First-principles data

| Formula | System | Theory | Remark | O 1s XPS binding energy shift (initial-state approximation) referenced to the mean of all O sites in the defect-free film [eV] | Initial-state oxygen 1s core-electron binding energy minus that of the same atom without the defect [eV] |
|---|---|---|---|---|---|
| amorphous ternary oxide containing indium and gallium in a mole ratio of 1 to 2 | O atom (bonded to 1 In and 2 Ga; 3.22 Å from the defect) at an O vacancy holding one H (charge -1; as H on metal; the missing O was bonded to 3 Ga; nearest metals Ga at 1.6 Å, In at 2.2 Å, Ga at 2.3 Å, Ga at 2.9 Å and Ga at 3.4 Å) | r2SCAN | not checked against measurements; a learned potential made the glass; metals trap two of the electrons, and in HSE06 such forms are almost never as stable as charge +1; without the cell's charged background, about 0.2 eV higher per unit of positive charge; with the core hole its sign may differ | -0.22 | -0.37 |
| amorphous multicomponent oxide with In, Ga and Zn cations in a mole ratio of 2:3:1 | O atom (bonded to 1 In, 2 Ga and 1 Zn; 2.79 Å from the defect) at interstitial H (charge -1; as H on metal; nearest metals Ga at 1.7 Å, In at 1.9 Å, Ga at 2.8 Å, Ga at 3.0 Å and Ga at 3.0 Å) | r2SCAN | not checked against measurements; a learned potential made the glass; usually not the lowest form at this charge; without the cell's charged background, about 0.2 eV higher per unit of positive charge; with the core hole its sign may differ | 0.31 | 0.21 |
| amorphous In-Ga-Zn oxide (In:Ga:Zn = 10:1:1) | O atom (bonded to 3 In; 3.26 Å from the defect) at an O vacancy (charge +2; the missing O was bonded to 4 In; nearest metals In at 2.3 Å, In at 2.5 Å, In at 2.5 Å, In at 3.1 Å and In at 3.6 Å) | r2SCAN | not checked against measurements; a learned potential made the glass; without the cell's charged background, about 0.2 eV higher per unit of positive charge; with the core hole its sign may differ | -0.10 | 0.17 |
| amorphous form of In2O3 | O atom (bonded to 3 In; 3.80 Å from the defect) at an O vacancy with one H 2.5 Å away (charge -1; as H on metal; the missing O was bonded to 3 In; the metals nearest to the vacant site are In at 1.7 Å, In at 2.0 Å, In at 2.5 Å, In at 3.3 Å and In at 4.0 Å) | r2SCAN | not checked against measurements; a learned potential made the glass; it may ionize in a larger cell; metals trap two of the electrons, and in HSE06 such forms are almost never as stable as charge +1; without the cell's charged background, about 0.2 eV higher per unit of positive charge; with the core hole its sign may differ | -0.03 | 0.06 |
| amorphous ternary oxide containing indium and gallium in a mole ratio of 2 to 1 | O atom (bonded to 2 In and 1 Ga; to 3 In and 1 Ga without the defect; 2.72 Å from the defect) at an O vacancy (charge +2; the missing O was bonded to 4 In; nearest metals In at 2.2 Å, In at 2.4 Å, In at 2.6 Å, In at 2.7 Å and In at 3.5 Å) | r2SCAN | not checked against measurements; a learned potential made the glass; without the cell's charged background, about 0.2 eV higher per unit of positive charge; with the core hole its sign may differ | 0.13 | -0.02 |
| amorphous In-Ga oxide (In:Ga = 3:1) | O atom (bonded to 3 In and 1 Ga; 3.70 Å from the defect) at interstitial H (charge +1; as a hydroxyl; nearest metals Ga at 2.5 Å, In at 2.5 Å, Ga at 2.7 Å, In at 2.7 Å and Ga at 3.0 Å) | r2SCAN | not checked against measurements; a learned potential made the glass; includes a lasting rearrangement of the glass; without the cell's charged background, about 0.2 eV higher per unit of positive charge; with the core hole its sign may differ | 0.43 | -0.03 |
| amorphous ternary oxide containing gallium and zinc in a mole ratio of 5 to 1 | O atom (bonded to 2 Ga and 1 Zn; 2.96 Å from the defect) at an O vacancy holding two H (charge +2; as one H on metal and a hydroxyl; the missing O was bonded to 3 Ga; nearest metals Ga at 1.6 Å, Ga at 2.6 Å, Ga at 3.0 Å, Ga at 3.3 Å and Ga at 3.3 Å) | r2SCAN | not checked against measurements; a learned potential made the glass; without the cell's charged background, about 0.2 eV higher per unit of positive charge; with the core hole its sign may differ | 0.21 | -0.06 |
| amorphous multicomponent oxide with In, Ga and Zn cations in a mole ratio of 1:2:1 | O atom (bonded to 3 In and 1 Zn; 3.99 Å from the defect) at interstitial H (charge +1; as a hydroxyl; nearest metals Ga at 2.3 Å, Ga at 2.6 Å, In at 2.7 Å, Ga at 2.8 Å and In at 3.0 Å) | r2SCAN | not checked against measurements; a learned potential made the glass; without the cell's charged background, about 0.2 eV higher per unit of positive charge; with the core hole its sign may differ | -0.22 | 0.20 |
| amorphous ternary oxide containing gallium and zinc in a mole ratio of 1 to 2 | O atom (bonded to 2 Ga and 1 Zn; to 2 Ga and 2 Zn without the defect; 1.22 Å from the defect) at an O vacancy with one H 2.1 Å away (charge +1; as H on metal; the missing O was bonded to 3 Ga; the metals nearest to the vacant site are Ga at 1.9 Å, Ga at 2.2 Å, Ga at 2.4 Å, Zn at 2.6 Å and Zn at 2.7 Å) | r2SCAN | not checked against measurements; a learned potential made the glass; without the cell's charged background, about 0.2 eV higher per unit of positive charge; with the core hole its sign may differ | 0.58 | 0.39 |
| amorphous ternary oxide containing indium and zinc in a mole ratio of 1 to 1 | O atom (bonded to 2 In and 2 Zn; 3.34 Å from the defect) at interstitial H (charge -1; as H on metal; nearest metals In at 1.8 Å, In at 1.9 Å, Zn at 2.9 Å, Zn at 3.0 Å and Zn at 3.2 Å) | r2SCAN | not checked against measurements; a learned potential made the glass; usually not the lowest form at this charge; without the cell's charged background, about 0.2 eV higher per unit of positive charge; with the core hole its sign may differ | -0.46 | -0.09 |
| amorphous In-Zn oxide (In:Zn = 5:1) | O atom (bonded to 4 In; 2.99 Å from the defect) at interstitial H (charge -1; as H on metal; nearest metals In at 1.9 Å, In at 2.0 Å, In at 2.9 Å, Zn at 3.1 Å and Zn at 3.4 Å) | r2SCAN | not checked against measurements; a learned potential made the glass; usually not the lowest form at this charge; without the cell's charged background, about 0.2 eV higher per unit of positive charge; with the core hole its sign may differ | 0.24 | 0.17 |
| amorphous multicomponent oxide with In, Ga and Zn cations in a mole ratio of 3:2:1 | O atom (bonded to 3 In; 3.10 Å from the defect) at an O vacancy with one H 2.8 Å away (charge -1; as H on metal; the missing O was bonded to 4 In; the metals nearest to the vacant site are In at 1.7 Å, In at 2.0 Å, In at 2.2 Å, In at 2.4 Å and Ga at 3.4 Å) | r2SCAN | not checked against measurements; a learned potential made the glass; it may ionize in a larger cell; metals trap two of the electrons, and in HSE06 such forms are almost never as stable as charge +1; without the cell's charged background, about 0.2 eV higher per unit of positive charge; with the core hole its sign may differ | -0.54 | -0.13 |